Simulation summary

[HSE06 hybrid DFT] wurtzite AlN, As atom occupying a N lattice site (As_N), charge +1, spin 1/2, about C3v symmetry, nucleus: As with 4 Al at 2.27 to 2.47 Å, part of the defect and with the most spin (remark: the isotropic part lacks core polarization; in a test radical the isotropic part was over 25% off the all-electron value): smallest-magnitude principal value of the ⁷⁵As hyperfine tensor = -213 MHz, ⁷⁵As hyperfine principal component A2 (ordered by magnitude) = -213 MHz, ⁷⁵As principal hyperfine coupling constant of largest magnitude = 403 MHz
[HSE06 hybrid DFT] cubic GaAs, C interstitial (C_i), charge +1, spin 1/2, about C2v symmetry, nucleus: As with 4 Ga at 2.43 to 2.46 Å, 5.55 Å from the atom with the most spin, mean of 4 alike (remark: the isotropic part lacks core polarization; in a test radical the isotropic part was over 25% off the all-electron value): smallest-magnitude principal value of the ⁷⁵As hyperfine tensor = 13.5 MHz, ⁷⁵As hyperfine principal component A2 (ordered by magnitude) = 14.1 MHz, ⁷⁵As principal hyperfine coupling constant of largest magnitude = 26.5 MHz
[HSE06 hybrid DFT] diamond cubic Si, As–Pt defect pair (As_Si–Pt_Si), charge -1, spin 1, about C3v symmetry, nucleus: As with 3 Si at 2.37 Å and 1 Pt at 2.42 Å, part of the defect, 2.42 Å from the atom with the most spin (remark: the ground state is unsure; sensitive to the k-mesh; the isotropic part lacks core polarization; in a test radical the isotropic part was over 25% off the all-electron value): smallest-magnitude principal value of the ⁷⁵As hyperfine tensor = -47.2 MHz, ⁷⁵As hyperfine principal component A2 (ordered by magnitude) = -47.2 MHz, ⁷⁵As principal hyperfine coupling constant of largest magnitude = -51.5 MHz
[HSE06 hybrid DFT] alpha-quartz SiO2, As–B defect pair (As_Si–B_Si), charge +1, spin 1/2, about C1 symmetry, nucleus: As with 4 O at 1.66 to 1.68 Å, part of the defect, 3.92 Å from the atom with the most spin (remark: HSE06, which gave the structure, may spread the hole too far; the isotropic part lacks core polarization; in a test radical the isotropic part was over 25% off the all-electron value): smallest-magnitude principal value of the ⁷⁵As hyperfine tensor = -7.89 MHz, ⁷⁵As hyperfine principal component A2 (ordered by magnitude) = -7.95 MHz, ⁷⁵As principal hyperfine coupling constant of largest magnitude = -8.12 MHz
[HSE06 hybrid DFT] beta-Si3N4, As atom occupying a Si lattice site (As_Si), charge 0, spin 1/2, about Cs symmetry, nucleus: As with 4 N at 1.84 to 1.93 Å, part of the defect and with the most spin (remark: this charge is never the stable one; the isotropic part lacks core polarization; in a test radical the isotropic part was over 25% off the all-electron value): smallest-magnitude principal value of the ⁷⁵As hyperfine tensor = 4988 MHz, ⁷⁵As hyperfine principal component A2 (ordered by magnitude) = 5041 MHz, ⁷⁵As principal hyperfine coupling constant of largest magnitude = 5176 MHz